DFT results

formula & space group & case & theory & remark & result \\
\hline
half-Heusler CePtBi & - & - & DFT-LDA & - & magnetic moment per atom 0.27 μB/atom \\
ordered GaP0.75As0.25 & Pm & neutral phosphorus vacancy (site 2 of 6), 32-atom cell, from the pure elements & HSE06 hybrid DFT & doubtful: it includes the strain energy of another functional's geometry & energy of formation 3.47 eV \\